| crystal | symmetry | system | theory | remark | result |
|---|---|---|---|---|---|
| Cs3VO4 | Imm2 | - | PET-MAD-S 1.6+D3(BJ) (machine-learned potential) | - | modulus of rigidity (Hill average) 10.35 GPa; polycrystalline Young's modulus (Hill) 27.48 GPa; Poisson's ratio from the Hill-averaged bulk and shear moduli 0.327; polycrystalline longitudinal sound velocity 2.967 km/s; polycrystalline shear wave velocity 1.504 km/s; elastic Debye temperature θ_D 175.7 K |
| Sc5In3 | C2/m | - | PBEsol | - | minimum distance from In to any other atom 2.927 Å |
| GaAl3P2As2 | Amm2 | under biaxial strain of -2.4% in the (010) plane, other dimensions fixed | r2SCAN | - | computed minimum vertical band gap 1.536 eV |
| LiF2H | R-3m | under biaxial strain of +4.5% in the (11-20) plane, other dimensions fixed | PBEsol | without LO-TO splitting | highest Γ-point phonon frequency 1701 1/cm |
| Ca4N2HCl | R-3m | - | r2SCAN | - | computed VBM–CBM gap 2.5 eV |
| Ta2MnIr2NiZn2 | P-4m2 | - | PBEsol+DMFT | - | largest long-lived d-shell local moment in the paramagnetic state 0.325 μB; max. instantaneous d moment 1.922 μB; quasiparticle mass enhancement 1.258 |
| Sc3Sn | Pm-3m | - | r2SCAN | - | bulk elastic modulus 67 GPa |
| RbB3S5 | P1 | on the lattice of KB3S5 | r2SCAN50 | - | computed VBM–CBM gap 6.2 eV |
| Mo2Sn2S7Se | P3m1 | pressurized to 1 GPa | r2SCAN+rVV10 | doubtful: the average over energy may be far from the value at the Fermi level itself, and can even change the other way | electronic density of states near the Fermi level (within about 0.4 eV) 0.343 states/eV per atom |
| Hf3ZrO8 | I-42m | - | HSE06@PBE | - | computed VBM–CBM gap 6.4 eV |
| NbAu2 | P6/mmm | -1.5% biaxial strain in the (11-20) plane | PBEsol | doubtful | ⟨v_F⟩ 5.920 10⁵ m/s |
| Lu2Pb2O7 | Fd-3m | - | r2SCAN | - | photon energy at which the absorption coefficient reaches 10 μm⁻¹ 2.899 eV; reflectance at 589 nm 19.05 %; n at 589 nm 2.539; imaginary refractive index (589 nm) 0.150; n at 193 nm 2.062; imaginary refractive index (193 nm) 0.597 |
| C16H24I4CuN2 | C2 | - | LDA | - | net spin moment 0.0 μB per atom |
| W2Pt4Ni3 | C2/m | +1.2% uniaxial strain along [100] | r2SCAN | - | distance from platinum to the furthest atom in its first coordination sphere 2.800 Å; average transverse strain -0.399 % |
| Lu3NbO7 | Pnma | same cell size and shape as La3NbO7 | r2SCAN | - | minimum optical phonon frequency ω_min at the Γ point (imaginary modes negative) -70.18 1/cm |
| Li2CdSiSe2Te2 | Fmm2 | - | SG4 | without LO-TO splitting | highest Γ-point phonon frequency 408 1/cm |